DFT (PBE) predicts that Fe1 Ni1 Pt1 (space group P3m1, No. 156) (-1.5% isotropic strain within the (0001) plane) has a lattice strain Δd/d0 of the (0001) planes of 1.069 %.
PET-MAD-S 1.6 (machine-learned potential) predicts that F1 Lu3 Si2 (space group P-4m2, No. 115) (remark: doubtful: it relaxed to a cell whose proportions differ from the given one's by over 8%) has a volume per atom of 21.5 A^3/atom.
SevenNet-l3i5 (machine-learned potential) gives O4 Ru1 V1 (space group Cmmm, No. 65) a volume per atom of 10.7 A^3/atom.
DFT (PBEsol) gives As3 Cr2 Hg4 I3 (space group Pm, No. 6) (magnetic ordering: ferromagnetic) a unit-cell parameter a of 7.601 Å, a unit cell dimension b of 4.518 Å, a unit cell dimension c of 10.52 Å, a density ρ of 6.952 g/cm3, a mean distance to the closest neighbouring atom of 2.571 Å and a conventional-cell β of 91.73 °.
DFT (PBEsol) gives In1 N3 Sc1 Y1 (space group P3m1, No. 156) a lowest zone-centre optic mode frequency (negative when imaginary) of 104.7 cm⁻¹, an average high-frequency dielectric constant of 9.397 and a long-wavelength refractive index n∞ averaged over polarisation directions of 3.066.
DFT (PBE) predicts that a sheet of Ca1 Cd1 Cl4 (+3% in-plane uniaxial strain perpendicular to the shortest lattice vector) has a conduction band minimum below the vacuum level of 4.03 eV.
SevenNet-0 (machine-learned potential) gives Ge2 Mg1 O5 Sn1 (space group P3m1, No. 156) (remark: doubtful: it includes the strain energy of another functional's geometry) an enthalpy of formation of -1.40 eV/atom.
HSE06 hybrid DFT gives a sheet of Bi2Sb4Se3Te6 (+4% biaxial strain in its plane) a calculated bandgap of 0.68 eV.